First-principles data

PET-OMat-S (machine-learned potential) predicts that Ir₂Ni₃Pt₉Ag₂ (I4/mmm) has a formation enthalpy of 0.02 eV atom⁻¹.

DFT-r2SCAN predicts that Sr2InNbO6 (P21/c) has a formation enthalpy of -2.90 eV atom⁻¹.

DFT-HSE06 predicts that Ti5CuAl4 (P4/mmm) (remark: doubtful: it includes the strain energy of another functional's geometry) has a formation enthalpy of -0.36 eV atom⁻¹.

DFT-HSE06 gives Y₄Sb₂PBi (P4/mmm) (remark: doubtful: it includes the strain energy of another functional's geometry) a formation enthalpy of -1.36 eV atom⁻¹.

Measurements on GeS2 (phase not stated) find a formation enthalpy of -125.4 kJ/mol (298 K). MACE-MPA-0 (machine-learned potential) predicts that GeS₂ (germanium disulfide) (Pc) has a formation enthalpy of -0.34 eV atom⁻¹.

r²SCAN+rVV10 gives VPd₇ (I4/mmm) (remark: doubtful: it includes the strain energy of another functional's geometry) a formation enthalpy of -0.18 eV atom⁻¹.

DFT-r2SCAN gives Sc₃RuAl₃Sn₂ (P-62m) a formation enthalpy of -0.70 eV atom⁻¹.

DFT-HSE06 predicts that Fe₅Ir₆Ga (C2/m) (remark: not the ground state; doubtful: it includes the strain energy of another functional's geometry) has a formation enthalpy of -0.18 eV atom⁻¹.

r²SCAN+SOC gives MgTi₂Pt₂ (P4/mbm) a formation enthalpy of -0.83 eV atom⁻¹.

MS-B86bl predicts that TaWSe4 (Pmma) (remark: doubtful: it includes the strain energy of another functional's geometry) has a formation enthalpy of -0.59 eV atom⁻¹.

r²SCAN+SOC gives Na₄TlI₅ (Immm) (remark: doubtful: it includes the strain energy of another functional's geometry) a formation enthalpy of -1.42 eV atom⁻¹.

vdW-DF2 gives Ge₂ZrF₈ (C2/m) (remark: doubtful: it relaxed to a cell whose proportions differ from the given one's by over 8%) a formation enthalpy of -3.15 eV atom⁻¹.

DFT-PBEsol predicts that Ba8Mg (I4/mmm) has a formation enthalpy of 0.02 eV atom⁻¹.

DFT-r2SCAN predicts that Ag4Hg2Sn2Se3S5 (P1) has a formation enthalpy of -0.30 eV atom⁻¹.

N12 predicts that beta-B₃Si (remark: doubtful: it includes the strain energy of another functional's geometry) has a formation enthalpy of -0.03 eV atom⁻¹.

DFT-HSE06 gives Sr₂LaMg₃Pd₆Hg₃ (F222) (remark: doubtful: it includes the strain energy of another functional's geometry) a formation enthalpy of -0.68 eV atom⁻¹.

DFT-PBEsol gives Li₂ZnSiS₄ (I-4) a formation enthalpy of -1.04 eV atom⁻¹.

MACE-MPA-0 (machine-learned potential) predicts that AgNCO (Cmcm) (remark: doubtful: it includes the strain energy of another functional's geometry) has a formation enthalpy of 0.24 eV atom⁻¹.

DFT-PBEsol gives BeHg₂Te₃ (P3m1) a formation enthalpy of -0.13 eV atom⁻¹.

r²SCAN+D3(BJ) gives γ-cesium lead chloride (remark: doubtful: it includes the strain energy of another functional's geometry) a formation enthalpy of -1.82 eV atom⁻¹.

r²SCAN+rVV10 predicts that Zr₃Fe₂Cu (P4/mmm) has a formation enthalpy of -0.03 eV atom⁻¹.

vdW-DF-cx gives ScInN₂ (Pmma) (remark: doubtful: it includes the strain energy of another functional's geometry) a formation enthalpy of -1.17 eV atom⁻¹.

DFT-HSE06 predicts that Ta₅Nb₂C₇ (R-3m) has a formation enthalpy of -0.73 eV atom⁻¹.

DFT-PBEsol gives K2MgH4 (I4/mmm) a formation enthalpy of -0.29 eV atom⁻¹.

HSE06+D3(BJ) gives In₂Sb₂Te₅S (Cm) a formation enthalpy of -0.28 eV atom⁻¹.

SevenNet-l3i5 (machine-learned potential) gives CsK₃Sc₂In₂O₈ (C2/m) a formation enthalpy of -2.09 eV atom⁻¹.

DFT-r2SCAN gives Ru₂Pt₂NiAl₅ (P4/mmm) a formation enthalpy of -0.87 eV atom⁻¹.

DFT (LDA) predicts that Tl₃SbAs₂Te₆ (C2/m) (remark: doubtful: it includes the strain energy of another functional's geometry) has a formation enthalpy of -0.09 eV atom⁻¹.

DFT-r2SCAN gives Cs₄HF₂Br (Pmmm) a formation enthalpy of -1.94 eV atom⁻¹.

MACE-MPA-0 (machine-learned potential) gives Mg3Y3Au2Ag (P-62m) a formation enthalpy of -0.57 eV atom⁻¹.

DFT-r2SCAN gives Hf₅ZrSi₃ (Amm2) a formation enthalpy of -0.74 eV atom⁻¹.

DFT-r2SCAN predicts that Sc₃InN₄ (I4/mmm) has a formation enthalpy of -1.62 eV atom⁻¹.